Crystal; System; Method; Remark; Absolute IR intensity A per cell (E-field perpendicular to the surface) [km/mol]
bare buckled-dimer Si(100)-p(2×2) surface; "band of the symmetric C-H stretch of CH3 bonded to N (the higher in wavenumber of 2 such; one mode per cell) at the reacting site after the step Hf(NEtMe)4 → Hf(NEtMe)3* + NEtMe*, 1.2 nm² surface cell"; rev-vdW-DF2; "not checked against measurements; the product may have lower forms"; 0.1
α-cristobalite SiO2(101) with 4.9 single silanols per nm²; "band of the bend of CH bonded to two C and Hf (the 6th highest in wavenumber of 6 such; 3 modes per cell) at the reacting site after the step O-H* + HfCp(NMe2)3 → O-Hf(C5H5)(NMe2)2* + HNMe2, 1.6 nm² cell"; r2SCAN+rVV10; "not checked against measurements; the product may have lower forms"; 43
(0001) face of beta-Si3N4 carrying 6.0 NH2 sites and 6.0 NH sites per nm²; band of the bend of NH bonded to Hf and Si (one mode per cell) at the reacting site after the step N-H* + Hf(NEtMe)4 → N-Hf(NEtMe)3* + HNEtMe, 1.5 nm² surface cell; rev-vdW-DF2; "not checked against measurements; the product may have lower forms"; 120